hybrid DFT (HSE06) run on carbon on the silicon site near the interface of SiO₂ with the polar faces of 4H-SiC (model 3), Si-terminated (0001) 4H-SiC/SiO₂ interface 1, site 5.8 Å from it on the 4H-SiC side, bonded to 4 C (remark: one site in one model) finished: M_tot (spin) for charge state 0 = 0.00 μ_B, closest-neighbor bond length of the C atom, to another C, charge state 0 = 1.635 Å, IAO charge of the C atom, charge state 0 = 0.09 e
hybrid DFT (HSE06) run on interstitial H near the Ge(111)/GeO₂ interface, 1.5 Å from interface 1 in a-GeO₂, bonded to 1 O for q = +1 and to 1 O for q = -1 (remark: one site in one model; the H stays a proton, with its electrons on the stack's own atoms) finished: M_tot (spin) for charge state 0 = 1 μ_B, distance from the H atom to its nearest bonded neighbor, O, in the 0 charge state = 0.979 Å, IAO charge of the H atom, charge state 0 = 0.38 e, Hirshfeld spin population of the most spin-polarized atom, Ge, charge state 0 = 0.45 μ_B
hybrid DFT (HSE06) run on SiO₂/Si₀.₇₅Ge₀.₂₅(001) interface with the Si₀.₇₅Ge₀.₂₅ strained to Si, Si dangling bond (backed by two Si and one Ge, a centre of the Pb family) with added SH near the interface, 0.9 Å deep in Si₀.₇₅Ge₀.₂₅, measured from interface 1 (remark: one site in one model; its depth differs with its charge) finished: M_tot (spin) for charge state 0 = 0.00 μ_B
hybrid DFT (HSE06) run on substitutional Zn on an Si site near the amorphous SiO₂/amorphous InGaZnO₄ interface, interface 1, depth 1.1 Å into a-SiO₂, 4 oxygen neighbors (remark: one site in one model) finished: M_tot (spin) for charge state 0 = 0.00 μ_B, distance from the Zn atom to its nearest bonded neighbor, O, in the 0 charge state = 1.847 Å, IAO charge of the Zn atom, charge state 0 = 1.52 e
hybrid DFT (HSE06) run on interstitial H near the Ge(001)/HfO₂ interface, 0.5 Å into the Ge from interface 2, the lower (001) face of Ge against HfO2, bonded to 1 O at charge +1, bonded to 1 O at charge -1 (remark: one site in one model) finished: M_tot (spin) for charge state 0 = 1 μ_B, distance from the H atom to its nearest bonded neighbor, Ge, in the 0 charge state = 1.639 Å, IAO charge of the H atom, charge state 0 = -0.05 e, Hirshfeld spin population of the most spin-polarized atom, Ge, charge state 0 = 0.24 μ_B
hybrid DFT (HSE06) run on arsenic vacancy with 2 added hydrogen atoms near the interface of Al₂O₃ on As-terminated In₀.₅Ga₀.₅As(001), in the In₀.₅Ga₀.₅As, 1.1 Å away from interface 1 with Al₂O₃, top (001) face, arsenic termination (remark: one site in one model) finished: M_tot (spin) for charge state +1 = 0.00 μ_B
hybrid DFT (HSE06) run on O vacancy with added N near the interface of monoclinic HfO₂(001) on amorphous SiO₂, m-HfO₂ side of interface 1, defect-interface separation 0.7 Å (remark: one site in one model; the defect moves or rebonds away from this site) finished: M_tot (spin) for charge state +4 = 1 μ_B, distance from the N atom to its nearest bonded neighbor, O, in the +4 charge state = 1.272 Å, IAO charge of the N atom, charge state +4 = 0.12 e, Hirshfeld spin population of the most spin-polarized atom, N, charge state +4 = 0.49 μ_B
hybrid DFT (HSE06) run on C on O's site with added H near the interface of amorphous HfO2 on amorphous In2O3, 2.3 Å into the amorphous In2O3 from interface 1 (remark: one site in one model) finished: M_tot (spin) for charge state +4 = 1 μ_B, Hirshfeld spin population of the most spin-polarized atom, C, charge state +4 = 0.28 μ_B